Simulation summary

[RPA@PBEsol on r²SCAN+rVV10 geometries] an antiparallel bilayer of PtS2 on H-MoTe2 in AbA CbA stacking, sites lettered from the bottom, anions in capitals, strained to a common lattice (remark: not checked against measurements; sensitive to the layer spacing, which this method didn't relax): E − E(AbA BaC) = 11.23 meV per unit cell
[r²SCAN + a Boltzmann-Landauer line model] polycrystalline fcc Al interconnect line with a 1 nm nonconducting liner, trench aspect ratio (depth:width) of 2, 295 K, walls fully diffuse, grain size = linewidth (remark: not checked against measurements; some of the line model's inputs missed their lab checks; the comparison may favor copper): R_line/R_Cu (1 nm liner) in a 10 nm wide trench = 1.20, R_line/R_Cu (1 nm liner) in a 20 nm wide trench = 1.21, R_line/R_Cu (1 nm liner) in a 50 nm wide trench = 1.24
[RPBE//rev-vdW-DF2] bond scission of adsorbed CH₃C(O)CHC(O)CHO that gives CH₃C(O)CHC(O)CO* and H* on copper (111): activation barrier relative to the adsorbed reactant = 0.61 eV
[HSE06 hybrid DFT] hafnon (HfO₄Si), hafnium–oxygen divacancy (v_{Hf}–v_{O}), Q = -3, S = 1/2, point group ~Cs: sum of Hf atomic spin populations = 0.06 electrons, sum of O atomic spin populations = 0.31 electrons, sum of Si atomic spin populations = 0.62 electrons
[DFT (PBEsol)] otherwise H-passivated (110) surface of Si, band of the bend of SiH bonded to three Si (4 modes per cell) at the reacting site before the step SiH2Cl2(g) → SiH2Cl* + Cl* (at two bonded surface atoms (bare Si and bare Si)), computational cell 1.3 nm² in area (remark: not checked against measurements; rough, from few k-points): per-cell infrared absorption intensity summed over x and y in the surface plane = 1100 km/mol
[ωB97X-D3(BJ)] gaseous As(NH2), name: amidoarsenic (remark: a ground state's spin is unsure): zero-point vibrational energy = 0.669 eV
[ωB97X-D3(BJ)] gaseous Ta(NtBu)(NEtMe)3⁻, doublet, anion of: (tert-butylimido)tris(ethylmethylamido)tantalum (TBTEMT) (remark: the ion is at best metastable): lowest Hirshfeld spin population on one ethylmethylamido ligand = 0.03, highest Hirshfeld spin population on one ethylmethylamido ligand = 0.10
[HSE06 + transition-state theory with a kT/h prefactor] V_O near the a-Al₂O₃/a-InGa₃Zn₂O₈ interface, 2.3 Å into the amorphous InGa3Zn2O8 from interface 2, total charge +1, reaction: H in the O vacancy → the vacancy + H on a nearby anion (remark: one path at one site in one model; not checked against measurements): log10 of the zero-point-energy-corrected forward reaction frequency in Hz (s⁻¹) at 125 °C = -2.5, log10 of the zero-point-energy-corrected forward reaction frequency in Hz (s⁻¹) at 400 °C = 4.0